Simulation summary

| formula | symmetry | case | functional | remark | result |
|---|---|---|---|---|---|
| ordered In0.25Al0.75Se | P6_3mc, No. 186 | - | r2SCAN+D3(BJ) | - | hole mass (harmonic mean over directions) 0.474 m_e; median energy of the optical transitions 5.490 eV |
| InTi4As3 | P6_3/mmc, No. 194 | +2% (11-20) biaxial strain | PET-OMat-S (machine-learned potential) | - | volume 19 Å³/atom |
| CH7Ga3O | P-1, No. 2 | -1.2% (010) biaxial strain | rVV10 | doubtful | hole mass (harmonic mean over directions) 1.002 m_e |
| In2GeS | Pmn21 | at 1.5 GPa | GGA-PBEsol | - | volume 27 Å³/atom |
| Cu4LiPt7 | Pmm2, No. 25 | - | GGA-PBEsol | - | density of states within about 0.4 eV of the Fermi level 0.723 states/eV per atom |
| CoAl2Nb | I4/mmm, No. 139 | spins antiparallel between neighbouring (110) planes | GGA-PBEsol | - | density 5.944 g/cm³; mean distance to the nearest neighbour 2.693 Å |
| AgTa4 | I4/m, No. 87 | - | rev-vdW-DF2 | doubtful: it includes the strain energy of another functional's geometry | formation energy 0.2 eV/atom |
| PtMo3S7Te | Pm, No. 6 | - | DFT-LDA | - | calculated band gap 0.0 eV |
| PtAl3 | P63/mmc | - | DFT-LDA | - | volume 16 Å³/atom |
| ordered Ta0.5Nb0.5Rh3 | P4/mmm, No. 123 | - | MS1 | - | volume 14 Å³/atom |
| CoPtPd2Si5 | P3m1 | - | r2SCAN+SOC | - | density of states within about 0.2 eV of the Fermi level 0.356 states/eV per atom |
| Mo2HfC2 | R-3m, No. 166 | - | GGA-PBEsol | - | density 10.78 g/cm³; mean distance to the nearest neighbour 2.142 Å; lattice constant a 3.081 Å; lattice constant c 22.17 Å; mean distance from the Mo site to its 3 nearest neighbours 2.110 Å |
| neptunium nitride | P6_3mc, No. 186 | - | GGA-PBEsol | - | volume 18 Å³/atom |
| ordered Mg0.2Cd0.8Te | R3m, No. 160 | - | GW (G₀W₀@PBEsol) | - | calculated smallest direct gap 1.582 eV |
| RhLiCs2F6 | Fm-3m, No. 225 | - | PET-MAD-S 1.6 (machine-learned potential) | - | volume 16 Å³/atom |
| Sb4Se4TeS | C2/m, No. 12 | - | r2SCAN+rVV10 | - | volume 28 Å³/atom |